Simulation summary

At the HISS level, interstitial H near the interface of SiO2 on Si(110) (0.0 Å into the Si from interface 2, bonded to 1 O at charge +1, bonded to 1 Si at charge -1) (remark: one site in one model; its depth differs with its charge; the same calculation in HSE06 missed its lab check) shows a transition level above valence band of Si (+1/-1) of 1.09 eV.
At the DFT (r2SCAN) level, interstitial H near the interface of HfO2/SiO2 on Si(110) (2.3 Å into the amorphous HfO2 from interface 3, the second interface of SiO2 with HfO2, bonded to 1 O at charge +1, bonded to 3 Hf at charge -1) (remark: one site in one model; one charge is only metastable; the same calculation in HSE06 missed its lab check) shows a transition level above valence band of Si (0/-1) of -0.68 eV.